compound & symmetry & method & remark & energy of mixing from Mo and Fe in the Im-3m structure [meV/atom] \\
\hline
FeMo & Pm-3m & DFT (LDA) & doubtful: it includes the strain energy of another functional's geometry & 71.93 \\